Simulation summary

We ran r²SCAN on CuPdPt2Sc4 (R-3m) and found that its lattice constant a is 4.627 angstrom and its c is 22.68 angstrom. We ran HSE on the (100) surface of Zr2Co2Au (P4/mbm) (10.4 Å film) and found that its work function Φ is 3.60 eV. We ran HSE06+D3(BJ) on ScY2H3I6 (Cm) (remark: doubtful) and found that its me* is 0.93 m₀. When the (001) face of BiPdAs (P2_13) (12.7 Å thick layer) is calculated with SCAN+rVV10, the computed energy gap is 0.00 eV. When the (110) face of Pt4MoNb (Pmmm) (4.5 Å thick layer) is calculated with PET-OMat-S (machine-learned potential), the surface energy per unit area is 1.80 J m-2. When the (110) face of FeRuTaSc (F-43m) (8.7 Å thick layer) is calculated with r²SCAN, the near-Fermi-level density of states (DOS, window half-width ≈ 0.2 eV) is 0.748 states/eV per atom. When a neutral missing Rb atom in Zn2Rb2OS2 (C2/m) (28-atom host supercell, chemical potentials taken from the elemental phases) is calculated with MACE-MPA-0 (machine-learned potential), the E_form is 2.14 eV. We ran r²SCAN on a neutral missing Sn atom in SnGa6Ag (P4/mmm) (supercell size: 32 atoms) and found that its near-Fermi-level density of states (DOS, window half-width ≈ 0.4 eV) is 0.373 states/eV per atom. When the (11-20) face of TiHfN (P3m1) (12.4 Å thick layer) is calculated with GGA-PBEsol, the surface energy per unit area is 2.41 J m-2. When the (010) face of Nb2Cu3O8 (P-1) (9.6 Å thick layer) is calculated with GGA-PBEsol (remark: not the ground state), the net magnetization is 0.08 Bohr magnetons per atom. We ran GGA-PBEsol on C substituting for N (site 4 of 6) in Hf3Ta2NbN6 (P3m1) (1 in 24) and found that its substitution energy is 1.48 eV. When Pt3Pd3FeCr (Amm2) is calculated with MACE-MPA-0 (machine-learned potential), the shear sound speed (polycrystalline) is 2.501 km/s and the Debye temperature from elastic constants is 337.9 K. When the (010) face of Sc3AsTe (P2_1/m) (7.9 Å thick layer) is calculated with TM, the work function Φ is 3.58 eV. We ran r²SCAN+D3(BJ) on neutral antisite Ir on the Sn sublattice in SnIrSr5N2 (P4/mmm) (supercell size: 36 atoms) (remark: not the ground state) and found that its near-Fermi-level density of states (DOS, window half-width ≈ 0.4 eV) is 0.352 states/eV per atom, its spin polarisation near the Fermi level is -7.36 %, its cell spin magnetic moment is 9.43 μ_B and its max. atomic spin moment ms is 0.778 μ_B. When a neutral La interstitial in Ag2Au10La (P-1) (26-atom host supercell, chemical potentials taken from the elemental phases) is calculated with vdW-DF2 (remark: doubtful: it includes the strain energy of another functional's geometry), the E_form is 4.76 eV. When Co2CrS4 (P-42m) is calculated with HSE (remark: doubtful), the computed energy gap is 0.59 eV. We ran r²SCAN on Pd3NiBa2P8 (P-4m2) and found that its calculated density is 5.530 g cm⁻³, its ⟨dNN⟩ is 2.410 angstrom, its lattice constant a is 6.727 angstrom, its c is 5.975 angstrom, its average distance from Pd to its 4 nearest neighbors is 2.375 angstrom and its average distance from Ni to its 4 nearest neighbors is 2.234 angstrom. We ran PET-OMAD-S (machine-learned potential) on In4Sr3Ge2 (C2/m) and found that its bulk modulus B0 is 39 GPa. We ran HISS on CoHfSi (I4/mmm) and found that its computed energy gap is 0.00 eV. We ran GGA-PBEsol on a neutral missing Pt atom (next to 4 Ni, 7 Pt and 1 Si) in Ni2Pt5Si (Pbam) (supercell size: 32 atoms) and found that its near-Fermi-level density of states (DOS, window half-width ≈ 0.4 eV) is 1.107 states/eV per atom, its spin polarisation near the Fermi level is -17.98 %, its cell spin magnetic moment is 4.867 μ_B and its max. atomic spin moment ms is 0.438 μ_B. When Zr2WGe2 (P4/mbm) is calculated with HSE (remark: doubtful: it includes the strain energy of another functional's geometry), the formation energy per atom is -0.69 eV/atom. We ran SevenNet-0 (machine-learned potential) on a neutral missing Zn atom in ZnPd5 (P-62m) (36-atom cell, Pd-rich growth conditions) and found that its E_form is 1.04 eV. We ran HSE12s on a (11-20) film of RbNaTlBi (about 11 Å thick (on the ordered crystal's own axes), with In for the outermost Na) and found that its computed smallest direct gap is 0.666 eV. When a neutral Ge interstitial in ordered Ge0.875Si0.125 (Pm) (supercell size: 64 atoms) is calculated with r²SCAN (remark: doubtful: the moment doesn't fit the electron count, so bands are partly filled on this k-mesh), the cell spin magnetic moment is 0.608 μ_B and the max. atomic spin moment ms is 0.115 μ_B.